| compound | symmetry | system | method | remark | result |
|---|---|---|---|---|---|
| beta-Si3N4 | P63/m | Rh on Si's site, net spin 1 μB at charge -2 and 0 μB at charge -3, in a metastable form at charge -2 | DFT (r2SCAN) | one charge is never the lowest (negative U); the spin is unsure; a lower electronic state was found; such values missed their lab check | energy released on relaxing charge state -2 from the equilibrium geometry of charge state -3 to its own 1.69 eV; energy released on relaxing charge state -3 from the equilibrium geometry of charge state -2 to its own 1.26 eV |
| 4H-carborundum | P63mc | osmium atom occupying a silicon lattice site, on the quasi-cubic site of Si, net spin 2 μB at charge +2 and 1 μB at charge +1 | hybrid DFT (HSE06) | such values missed their lab check | energy released on relaxing charge state +2 from the equilibrium geometry of charge state +1 to its own 0.25 eV; Huang–Rhys factor in charge state +2, starting from the geometry of charge state +1 3.1; effective phonon energy ħΩ in charge state +2, along the +2/+1 configuration coordinate 70 meV; energy released on relaxing charge state +1 from the equilibrium geometry of charge state +2 to its own 0.26 eV; Huang–Rhys factor in charge state +1, starting from the geometry of charge state +2 3.1; effective phonon energy ħΩ in charge state +1, along the +2/+1 configuration coordinate 71 meV |
| α-aluminium oxide | R-3c | ruthenium interstitial defect, net spin 2 μB at charge 0 and 1 μB at charge -1 | DFT (r2SCAN) | the spin is unsure; a lower electronic state was found; one charge is never the lowest (negative U); from an extrapolated curve; such values missed their lab check | energy released on relaxing charge state -1 from the equilibrium geometry of charge state 0 to its own 3.27 eV |
| m-hafnium dioxide | - | sulfur atom occupying an oxygen lattice site, on the O site with 3 Hf neighbours at a mean 2.08 Å, net spin 0 μB at charge 0 and 1 μB at charge -1 | HISS | from an extrapolated curve; such values missed their lab check | energy released on relaxing charge state -1 from the equilibrium geometry of charge state 0 to its own 0.80 eV; Huang–Rhys factor in charge state -1, starting from the geometry of charge state 0 22 |
| α-quartz silicon(IV) oxide | - | phosphorus atom occupying an oxygen lattice site, net spin 0 μB at charge +5 and 1 μB at charge +4 | DD-r2SCAN | it has rearranged away from the named sites; an unsure charge correction; such values missed their lab check | energy released on relaxing charge state +5 from the equilibrium geometry of charge state +4 to its own 1.90 eV; energy released on relaxing charge state +4 from the equilibrium geometry of charge state +5 to its own 3.28 eV |
| zinc-blende SiGe | F-43m | interstitial Si, an ordered alloy, net spin 1 μB at charge +1 and 0 μB at charge 0 | DFT (r2SCAN) | one charge is never the lowest (negative U); one charge would lose its carrier to a band; from an extrapolated curve; such values missed their lab check | energy released on relaxing charge state +1 from the equilibrium geometry of charge state 0 to its own 0.29 eV |
| wurtzite gallium mononitride | P63mc | antimony atom occupying a nitrogen lattice site, net spin 1 μB at charge +3 and 2 μB at charge +2 | hybrid DFT (HSE06) | the spin is unsure; a lower electronic state was found; such values missed their lab check | energy released on relaxing charge state +3 from the equilibrium geometry of charge state +2 to its own 0.70 eV; energy released on relaxing charge state +2 from the equilibrium geometry of charge state +3 to its own 1.96 eV |
| m-zirconium oxide | - | fluorine interstitial defect, net spin 1 μB at charge 0 and 0 μB at charge -1, in a metastable form at charge -1 | DFT (r2SCAN) | from an extrapolated curve; such values missed their lab check | energy released on relaxing charge state 0 from the equilibrium geometry of charge state -1 to its own 1.26 eV; Huang–Rhys factor in charge state 0, starting from the geometry of charge state -1 36 |